Calculated properties

Formula  Space group  Case  Method  Remark  Average outward displacement of the defect's nearest neighbors [Å]  Maximum host-atom displacement [Å]
Mg2Cd4SeTe5  Pmm2  neutral Te vacancy (site 4 of 5), 24-atom cell  r2SCAN  -  -0.220  1.282
TiWMo2Si8  P4/mmm  neutral Si vacancy (next to 1 Mo, 5 Si and 4 Ti), 48-atom cell  r2SCAN  -  -0.012  0.051
LiLuS2  R-3m, No. 166  neutral V_Li center, 28-atom simulation cell  r2SCAN  -  0.054  0.058
MnTe2  Cmcm  neutral Mn vacancy, 24-atom cell  rVV10  -  -0.118  0.195
Na2TlBiI6  R3, No. 146  neutral V_Na center (site 1 of 2), 30-atom simulation cell  r2SCAN  -  0.065  0.364
Ag3GeS4  Pmn21  neutral Ge vacancy, 32-atom cell  r2SCAN  -  -0.665  2.195
ScHf4N4  I4/m, No. 87  neutral V_N center, 36-atom simulation cell  r2SCAN  -  0.032  0.056
BaMgAgGa  R3m, No. 160  neutral Mg_Ag center, 32-atom simulation cell  r2SCAN  -  0.032  0.205
Ca2CuGa3Al4  P-4m2, No. 115  neutral V_Ca center, 30-atom simulation cell  r2SCAN  -  -0.011  0.175
Ir2Cu3Al5  C2/m  neutral Al vacancy (next to 5 Al, 4 Cu and 2 Ir), 30-atom cell  r2SCAN  -  -0.009  0.111
Nb2WSi3C6  P3m1, No. 156  neutral Nb_W center, 48-atom simulation cell  r2SCAN  -  0.069  0.084
Co3BSn  Pm-3m, No. 221  neutral V_B center, 35-atom simulation cell  r2SCAN  -  -0.088  0.103
W7Mo5  Cmmm  neutral W vacancy (site 3 of 3), 24-atom cell  r2SCAN  -  -0.018  0.038
PtAg7  Fm-3m, No. 225  neutral V_Ag center (next to 10 Ag and 2 Pt), 32-atom simulation cell  r2SCAN  -  -0.040  0.061
ordered MoVS2.5Te1.5  P3m1, No. 156  neutral Vac_Mo center (next to 6 S), 36-atom simulation cell  r2SCAN+rVV10  -  0.090  0.299
FeGaAl  I4mm, No. 107  neutral V_Fe center, 27-atom simulation cell  r2SCAN  -  -0.040  0.104
MnPt3O6  Cmmm  neutral O vacancy (3-fold site), 30-atom cell  r2SCAN  not the ground state  -0.178  0.270
Cs2Se2O5  P1  neutral O vacancy (site 4 of 5), 27-atom cell  PBEsol  -  0.068  0.469
MgSn4Te5  C2/m, No. 12  neutral V_Te center (site 1 of 3), 30-atom simulation cell  r2SCAN  -  -0.187  0.537
Ba2AgO6I  R-3, No. 148  neutral V_Ba center, 40-atom simulation cell  r2SCAN  -  0.179  0.318
Pd4CuGaAs  P4/mmm, No. 123  neutral Pd_Ga center, 28-atom simulation cell  r2SCAN  -  0.024  0.104
InGa6Sb7  P1, No. 1  neutral In_Sb center (site 7 of 7), 28-atom simulation cell  r2SCAN  -  -0.020  0.054
CsZn4P2As  P4/mmm, No. 123  neutral V_As center, 32-atom simulation cell  r2SCAN  -  -0.232  0.253
Ni5Si2  Cccm, No. 66  neutral V_Si center, 28-atom simulation cell  r2SCAN  -  -0.026  0.083